| crystal | symmetry | case | theory | result |
|---|---|---|---|---|
| tetragonal Lu$_3$FeCo$_2$C$_3$ | P4$_2$/mmc, no. 131 | - | r²SCAN | density 9.39 g/cm³; energy above competing phases 40 meV/atom; cohesive energy 5.91 eV/atom; states at Fermi level 0.47 per eV per atom |
| tetragonal LiGaAl$_2$As$_2$Se$_2$ | P-4m2, no. 115 | light: 520, lifetime: 1, gap: G0W0, bands: semilocal | a photovoltaic cell's simulation (drift-diffusion, with G0W0's gap and AMSET on r²SCAN's bands) | cell efficiency under the laser at 520 nm 0.00 % |
| cubic Mg$_2$Ge | - | - | the relaxation of a second structure type (r²SCAN) | calculated functional's gap in the rutile form 0.00 eV |
| Mg2BN2F | R-3m | - | HSE06 | calculated least direct gap 4.28 eV |